Calculations on GdCo2Ge2 [I4/mmm] with r2SCAN yield a theoretical density of 8.88 g/cm3, an energy relative to competing phases of 11 meV atom⁻¹, an E$_{coh}$ of 4.77 eV/atom and a density of states at the Fermi level of 0.49 per eV per atom.

Calculations on SnMo$_6$Se$_8$ Chevrel phase with r2SCAN yield a theoretical density of 6.89 g/cm3, an energy relative to competing phases of 28 meV atom⁻¹, an E$_{coh}$ of 4.39 eV/atom and a density of states at the Fermi level of 0.45 per eV per atom.

With r2SCAN, we obtain for Y2Al5C5 [R3m] a theoretical density of 4.04 g/cm3, an energy relative to competing phases of 92 meV atom⁻¹, an E$_{coh}$ of 5.71 eV/atom and a density of states at the Fermi level of 0.22 per eV per atom.

Calculations on Ca$_2$CuCd$_2$P$_3$ [P6$_3$/mmc] with r2SCAN+rVV10 yield a theoretical density of 4.68 g/cm3, an energy relative to competing phases of 19 meV atom⁻¹ and an E$_{coh}$ of 3.54 eV/atom.